Calculated properties

Formula & Symmetry & Case & observed & Theory & Remark & Result \\
\hline
B$_{2}$NP(11-20) surface & P3m1 & 5.8 Å thick & - & HSE06@PBE & - & VBM depth below vacuum 5.71 eV \\
GeNiPdSi(010) surface & Pmc2$_{1}$ & 11.8 Å thick & - & PET-OMat-S (machine-learned potential) & - & surface formation energy 1.29 J m-2 \\
In4AlAs5 & Cm & neutral As vacancy (site 1 of 5), 30-atom cell, from the pure elements & - & PBE+D3 & doubtful: it includes the strain energy of another functional's geometry & formation enthalpy 2.32 eV \\
tetragonal cesium superoxide(100) surface & - & 11.2 Å thick & - & PBE & - & electron work function 3.66 eV \\
thortveitite-type indium disilicate(110) surface & - & 15.6 Å thick & - & PBEsol & - & E$_{vac}$ − E$_{CBM}$ 5.02 eV \\
CGe$_{7}$ & P-3m1 & - & - & PET-OMat-S (machine-learned potential) & - & C44 39.87 GPa; Hill-averaged Poisson ratio 0.232; Vickers hardness H$_{V}$ from an empirical formula 6.504 GPa \\
ordered GaTe$_{0.5}$Se$_{0.5}$ & R3m & - & - & revPBE+D3(BJ) & - & effective mass of electrons 0.09 m0 \\
IrPtSi$_{2}$ & Pmc2$_{1}$ & - & - & optB88-vdW & doubtful: it includes the strain energy of another functional's geometry & formation energy -0.61 eV atom⁻¹ \\
SiP & - & neutral P vacancy (site 2 of 3) in a sheet, 36-atom cell, Si-rich & - & PBE+D3(BJ) & doubtful: it includes the strain energy of another functional's geometry & formation enthalpy 2.37 eV \\
AlIn$_{2}$N$_{4}$Sc & P-42m & Hg dopant on an Al site (HgAl), on 1 of 4 sublattice sites & - & LDA & - & net spin magnetic moment per cell 0.929 μB; largest atomic spin magnetic moment 0.152 μB \\
defect chalcopyrite CdIn2Te4 & I-4 & - & a = 6.205, c = 12.4 Å (thiogallate) & PBEsol & - & cell length a 6.234 Å; unit cell dimension c 12.42 Å \\
GeO$_{8}$Pb$_{2}$Si & C2/m & - & - & LDA & doubtful: the gap is so narrow that the bands may be inverted & hole effective mass m$_{h}$* harmonically averaged over directions 1.326 m0 \\
GeSnSi4N8 & Pm & - & - & MACE-MPA-0 (machine-learned potential) & - & formation energy -0.69 eV atom⁻¹ \\
wurtzite CdS & P63mc & (11-20) surface, 8.3 Å film & - & PBE+D3 & doubtful: it includes the strain energy of another functional's geometry & surface formation energy 0.53 J m-2 \\
silver tetrachloroaluminate & C2/m & ultrathin sheet, 1-layer & - & LDA & - & E$_{vac}$ − E$_{CBM}$ 3.60 eV \\
ordered Mg$_{0.5}$Zn$_{0.5}$Te & P-4m2 & As dopant on a Te site (AsTe), on 1 of 16 sublattice sites & - & PBEsol & - & theoretical width of the largest electronic gap close to E$_{F}$ 1.438 eV; theoretical energy gap between occupied and unoccupied states 0.000 eV \\